DFT results

| Compound | Method | Re-Cl distance (reacting bond in the first reactant) [Å] | Re-Cl Mayer bond order (reacting bond in the first reactant) | Hirshfeld charge on the Re in the first reactant [e] | H-O distance (reacting bond in the second reactant) [Å] | H-O Mayer bond order (reacting bond in the second reactant) |
|---|---|---|---|---|---|---|
| protonolysis channel of the gas-phase ReCl5 + CH3CH(CH3)OH reaction leading to Re(CH3CH(CH3)O)Cl4 + HCl | ωB97X-D3(BJ) | 2.29 | 1.04 | 0.46 | 0.96 | 0.98 |